DFT results

ordered LaIn0.5Ga5.5 [Cm, no. 8] / revPBE (remark: doubtful: it includes the strain energy of another functional's geometry) / E_f -0.33 eV atom⁻¹
PbSiGe2(11-20) surface [R3m, no. 160], t_film = 6.3 Å / GGA-PBE / near-Fermi-level density of states (DOS, window half-width ≈ 0.2 eV) 0.279 states/eV per atom